DFT results

orthorhombic Be2MnBr6 (space group Ibam, no. 72) by r2SCAN+U+rVV10 shifted to the HSE06 gap → refractive index in the long-wavelength limit 1.81, high-frequency relative permittivity 3.27, optical constant n at 589 nm 1.84, optical birefringence (λ → ∞) 0.026, birefringence (λ = 589 nm) 0.026, ν_d 36
YAcBi2O6 (space group R3) by r2SCAN shifted to the HSE06 gap + spin-orbit coupling → refractive index in the long-wavelength limit 2.24, high-frequency relative permittivity 5.01, optical constant n at 589 nm 2.34, optical birefringence (λ → ∞) 0.034, birefringence (λ = 589 nm) 0.049, ν_d 16
monoclinic Sr2Pt3O8 (space group C2/m, no. 12) by r2SCAN shifted to the HSE06 gap → refractive index in the long-wavelength limit 2.22, high-frequency relative permittivity 4.91, optical constant n at 589 nm 2.30, optical birefringence (λ → ∞) 0.229, birefringence (λ = 589 nm) 0.258, ν_d 17
orthorhombic magnesium antimonide (space group Fdd2, no. 43) by r2SCAN+rVV10 shifted to the HSE06 gap → refractive index in the long-wavelength limit 3.31, high-frequency relative permittivity 11.0, optical constant n at 589 nm 4.17, optical birefringence (λ → ∞) 0.441, birefringence (λ = 589 nm) 0.673, photon energy at which the direct absorption coefficient reaches 1 μm⁻¹ 1.30 eV
Sr8Bi4H2O (space group I4/mmm) by r2SCAN shifted to the HSE06 gap + spin-orbit coupling → refractive index in the long-wavelength limit 2.93, high-frequency relative permittivity 8.57, optical constant n at 589 nm 3.62, optical birefringence (λ → ∞) 0.080, birefringence (λ = 589 nm) 0.111, photon energy at which the direct absorption coefficient reaches 1 μm⁻¹ 1.16 eV
triclinic C6H6ClO2PSn (space group P-1, no. 2) by r2SCAN+rVV10 shifted to the HSE06 gap → refractive index in the long-wavelength limit 1.86, high-frequency relative permittivity 3.45, optical constant n at 589 nm 1.91, optical birefringence (λ → ∞) 0.193, birefringence (λ = 589 nm) 0.215, ν_d 24
NaSc2PaO6 (space group R3) by r2SCAN shifted to the HSE06 gap → refractive index in the long-wavelength limit 1.97, high-frequency relative permittivity 3.87, optical constant n at 589 nm 2.01, optical birefringence (λ → ∞) 0.031, birefringence (λ = 589 nm) 0.033, ν_d 36
monoclinic ordered InGa0.5Al0.5Se3 (space group C2/c, no. 15) by r2SCAN+rVV10 shifted to the HSE06 gap → refractive index in the long-wavelength limit 2.71, high-frequency relative permittivity 7.34, optical constant n at 589 nm 3.11, optical birefringence (λ → ∞) 0.054, birefringence (λ = 589 nm) 0.152, photon energy at which the direct absorption coefficient reaches 1 μm⁻¹ 1.94 eV